First-principles data

## m-HfO2(-111) with surface hydroxyls present as bridging OH (2.3 nm⁻²) and terminal OH (2.3 nm⁻²), reaction Hf(NMe2)4 → Hf(NMe2)3* + NMe2* (Hf(NMe2)4 = tetrakis(dimethylamido)hafnium) at a full inhibitor layer of aniline (bound by aniline + OH* → C6H6N* + H2O; 4.6 per nm²), less one molecule per cell,, 10 Pa gas pressure, 1.31 nm² cell
transition-state theory on rev-vdW-DF2//r²SCAN+rVV10 results
remark: not checked against measurements; from a constrained structure, not a true saddle; with estimated vibrations
log10(k/s⁻¹) from the adsorbed state at 250 °C: -36.0

## bare ruthenium(0001), reaction [C6H5N]H* + Ru(acac)3 → [C6H5N]Ru(acac)2* + Hacac (Ru(acac)3 = tris(acetylacetonato)ruthenium) at a full inhibitor layer of aniline (bound by aniline → C6H6N* + ½ H2; 1.9 per nm²), 10 Pa gas pressure, 1.57 nm² cell
transition-state theory on rev-vdW-DF2//r²SCAN+rVV10 results
remark: not checked against measurements; the top may be a constrained point on the way into the layer; with estimated vibrations
log10(k/s⁻¹) from the adsorbed state at 250 °C: 3.9

## amorphous SiO2 with 4.1 OH/nm², reaction O-H* + SiH2I2 → O-SiHI2* + H2 at a full inhibitor layer of (dimethylamino)trimethylsilane (bound by SiMe3(NMe2) + H* → SiC3H9* + C2H7N; 2.8 per nm²), less one molecule per cell,, 10 Pa gas pressure, 1.45 nm² cell
transition-state theory on HSE06-D3(BJ)//r²SCAN+rVV10 results
remark: not checked against measurements; a higher saddle may lie on the way; an unconfirmed saddle; one patch of a glass that a learned potential made; the slab has a lower form; with estimated vibrations
log10(k/s⁻¹) from the adsorbed state at 400 °C: -1.5

## bare copper(100), reaction Ru(tmm)(CO)3 → Ru(tmm)(CO)2* + CO* (Ru(tmm)(CO)3 = tricarbonyl(trimethylenemethane)ruthenium) at a full inhibitor layer of aniline (bound by aniline → C6H6N* + ½ H2; 3.9 per nm²), less one molecule per cell,, 10 Pa gas pressure, 1.01 nm² cell
transition-state theory on optB88-vdW//r²SCAN+rVV10 results
remark: not checked against measurements; from a constrained structure, not a true saddle; the inhibitors move aside, over an unknown barrier; the top may be a constrained point on the way into the layer; with estimated vibrations
log10(k/s⁻¹) from the adsorbed state at 250 °C: 6.0
log10 of the reverse rate constant in s⁻¹ at 250 °C: 11.5
log10(r_fwd / s⁻¹) per site at 250 °C, reverse reaction neglected: -0.5

## bare (100) face of TiN, reaction [C6H6N]* + Ru(EtCp)(NC4H4) → EtCp* + [C6H6N]Ru(NC4H4) (Ru(EtCp)(NC4H4) = (ethylcyclopentadienyl)(pyrrolyl)ruthenium) at a full inhibitor layer of aniline (bound by aniline → C6H6N* + ½ H2; 4.5 per nm²), 10 Pa gas pressure, 1.78 nm² cell
transition-state theory on optB88-vdW//r²SCAN+rVV10 results
remark: not checked against measurements; from a constrained structure, not a true saddle; its electronic state is in doubt; with estimated vibrations
log10(k/s⁻¹) from the adsorbed state at 250 °C: -50.3

## bare tungsten(110), reaction Hf(OiPr)4 → Hf(OiPr)3* + OiPr* (Hf(OiPr)4 = tetraisopropoxohafnium) at a full inhibitor layer of butanethiol (bound by BuSH → C4H9S* + ½ H2; 6.1 per nm²), 10 Pa gas pressure, 1.48 nm² cell
transition-state theory on rev-vdW-DF2//r²SCAN+rVV10 results
remark: not checked against measurements; a structure isn't fully relaxed; from a constrained structure, not a true saddle; with estimated vibrations
log10(k/s⁻¹) from the adsorbed state at 250 °C: -79.7

## amorphous Si3N4 functionalized with fluorine at 4.3 atoms/nm² and NH at 4.3 groups/nm², reaction F* + Hf(MeCp)2Me(OMe) → OMe* + Hf(MeCp)2MeF (Hf(MeCp)2Me(OMe) = methoxo(methyl)bis(methylcyclopentadienyl)hafnium), 10 Pa gas pressure, 1.16 nm² cell
transition-state theory on optB88-vdW//r²SCAN+rVV10 results
remark: r2SCAN+rVV10 missed its lab check on sticking probabilities; a higher saddle may lie on the way; its edge-sharing tetrahedra may be unusually reactive; one patch of a glass that a learned potential made; the slab has a lower form
log10(k/s⁻¹) from the adsorbed state at 250 °C: -0.1

## disordered RuO2 layer on Ru(0001), with 3.8 OH per nm² (a model of ruthenium's native oxide), reaction RuCpEt(CO)2 → Ru(C5H5)Et(CO)* + CO* (RuCpEt(CO)2 = dicarbonyl(cyclopentadienyl)(ethyl)ruthenium), 1.57 nm² cell, gas at 10 Pa
transition-state theory on rev-vdW-DF2//r²SCAN+rVV10 results
remark: this method missed its lab check on sticking probabilities; its electronic state is in doubt; one patch of a glass that a learned potential made; with estimated vibrations
log10(k/s⁻¹) from the adsorbed state at 250 °C: 1.3

## hydroxylated monoclinic ZrO2 (-111) surface, 4.5 bridging OH/nm², with the reaction product of O-H* + MoOCl4 → O-MoOCl3* + HCl, reaction MoOCl3* + H2 → MoHCl3(OH)*, 10 Pa gas pressure, 1.33 nm² cell
transition-state theory on rev-vdW-DF2//r²SCAN+rVV10 results
remark: not checked against measurements; with estimated vibrations
log10(k/s⁻¹) from the adsorbed state at 250 °C: -7.0

## bare molybdenum(110), reaction MoF6 → MoF6* (between the inhibitors) at a full inhibitor layer of butanal (bound by butanal → C4H7O* + ½ H2; 5.9 per nm²), less one molecule per cell,, 10 Pa gas pressure, 1.54 nm² cell
transition-state theory on rev-vdW-DF2//r²SCAN+rVV10 results
remark: not checked against measurements; from a constrained structure, not a true saddle; the adsorbed precursor is ionized, so this holds only at about one per cell; the top may be a constrained point on the way into the layer; with estimated vibrations
log10(k/s⁻¹) from the adsorbed state at 400 °C: 6.9